Calculations on Ir4Ge (Cmmm) with r2SCAN yield a surface energy of the lowest termination of the easiest face of 0.85 J/m² and a work function of the lowest termination of the easiest face of 5.00 eV.
With r2SCAN, we obtain for the (114) face of MoNb2Hf (Immm) a surface energy of 2.50 J/m2.
Calculations on the (110) face of Zr4ScN (C2/c) with r2SCAN yield a surface energy of 1.78 J/m2.
Calculations on the (100) face of SiO2 (I-42d) with r²SCAN+rVV10 (remark: may be polar) yield a surface energy of 3.39 J/m2. Measurements on SiO2 (phase not stated) find a mean surface energy of 0.2577 J/m² (powder, filler surface in air, sum of dispersion and polar components, gravimetric wetting measurement).